First-principles data

tetragonal Zr3Rh2Ag (P4/mmm, no. 123)
functional: r²SCAN
dip position in the reflection spectrum: 460 nm
R_min at the reflectivity dip: 30 %

orthorhombic CuTe2 (copper ditelluride) (Pnnm, no. 58)
functional: r²SCAN+rVV10
dip position in the reflection spectrum: 400 nm
R_min at the reflectivity dip: 32 %

tetragonal SrAgAl3 (I4mm, no. 107)
functional: r²SCAN
dip position in the reflection spectrum: 490 nm
R_min at the reflectivity dip: 48 %

rhombohedral La8P3Te4S (R-3m, no. 166)
functional: r²SCAN+rVV10
dip position in the reflection spectrum: 710 nm
R_min at the reflectivity dip: 10 %

hexagonal BaPdBi (P6_3/mmc, no. 194)
functional: r²SCAN+rVV10
dip position in the reflection spectrum: 420 nm
R_min at the reflectivity dip: 18 %

Ti3C2 MXene (P6_3/mmc, no. 194)
functional: r²SCAN
dip position in the reflection spectrum: 420 nm
R_min at the reflectivity dip: 41 %

hexagonal ScZrS3 (P-6c2, no. 188)
functional: r²SCAN
dip position in the reflection spectrum: 670 nm
R_min at the reflectivity dip: 18 %

tetragonal Mn2Co4GaAl (P4/mmm, no. 123)
functional: r²SCAN
dip position in the reflection spectrum: 720 nm
R_min at the reflectivity dip: 43 %

rhombohedral Mg4Au2Ge (R-3m, no. 166)
functional: r²SCAN
dip position in the reflection spectrum: 670 nm
R_min at the reflectivity dip: 66 %

LaSiF (Cmcm)
functional: r²SCAN
dip position in the reflection spectrum: 450 nm
R_min at the reflectivity dip: 30 %

orthorhombic ThPt (Cmcm, no. 63)
functional: r²SCAN
dip position in the reflection spectrum: 440 nm
R_min at the reflectivity dip: 37 %

tetragonal CaMg2Si2 (I4/mmm, no. 139)
functional: r²SCAN
dip position in the reflection spectrum: 400 nm
R_min at the reflectivity dip: 43 %

monoclinic SrNiPdBi2 (P2_1/m, no. 11)
functional: r²SCAN
dip position in the reflection spectrum: 500 nm
R_min at the reflectivity dip: 30 %

orthorhombic PrIr2B2 (Fddd, no. 70)
functional: r²SCAN
dip position in the reflection spectrum: 700 nm
R_min at the reflectivity dip: 35 %

orthorhombic Ba2PdGe (Amm2, no. 38)
functional: r²SCAN
dip position in the reflection spectrum: 660 nm
R_min at the reflectivity dip: 39 %

LaPd2P (Cmcm)
functional: r²SCAN
dip position in the reflection spectrum: 600 nm
R_min at the reflectivity dip: 37 %

cubic LaPd4Au (F-43m, no. 216)
functional: r²SCAN
dip position in the reflection spectrum: 680 nm
R_min at the reflectivity dip: 51 %

Pt3AgB (P-6m2)
functional: r²SCAN
dip position in the reflection spectrum: 430 nm
R_min at the reflectivity dip: 47 %

tetragonal Ca4Au2N (I4/mmm, no. 139)
functional: r²SCAN
dip position in the reflection spectrum: 420 nm
R_min at the reflectivity dip: 19 %

BaPdSi3 (I4mm)
functional: r²SCAN
dip position in the reflection spectrum: 560 nm
R_min at the reflectivity dip: 44 %

Y3Mg2Ir2PtZn (Amm2)
functional: r²SCAN
dip position in the reflection spectrum: 520 nm
R_min at the reflectivity dip: 52 %

orthorhombic SrAuBi3 (Pmn2_1, no. 31)
functional: r²SCAN+rVV10
dip position in the reflection spectrum: 410 nm
R_min at the reflectivity dip: 48 %

orthorhombic Hf4Zn3Al (Pmm2, no. 25)
functional: r²SCAN
dip position in the reflection spectrum: 400 nm
R_min at the reflectivity dip: 35 %

La2Ir (P-3m1)
functional: r²SCAN+rVV10
dip position in the reflection spectrum: 500 nm
R_min at the reflectivity dip: 33 %

MnPt2Zn (P4/mmm)
functional: r²SCAN
dip position in the reflection spectrum: 400 nm
R_min at the reflectivity dip: 46 %

tetragonal V5Mo4Al (P4/mmm, no. 123)
functional: r²SCAN
dip position in the reflection spectrum: 400 nm
R_min at the reflectivity dip: 54 %

Y2Pd3Au2 (C2/m)
functional: r²SCAN
dip position in the reflection spectrum: 430 nm
R_min at the reflectivity dip: 41 %

Ru2SiB2 (I4/mmm)
functional: r²SCAN
dip position in the reflection spectrum: 400 nm
R_min at the reflectivity dip: 41 %

tetragonal Sc2NiAl4Si2 (I4/mmm, no. 139)
functional: r²SCAN
dip position in the reflection spectrum: 540 nm
R_min at the reflectivity dip: 48 %

Zr2Cu3AuAl2 (P3m1)
functional: r²SCAN
dip position in the reflection spectrum: 400 nm
R_min at the reflectivity dip: 44 %

trigonal Sr3Fe2ScO9 (P-3m1, no. 164)
functional: r²SCAN+U
dip position in the reflection spectrum: 550 nm
R_min at the reflectivity dip: 18 %

Mg4Ir2InGe (P-6m2)
functional: r²SCAN
dip position in the reflection spectrum: 740 nm
R_min at the reflectivity dip: 49 %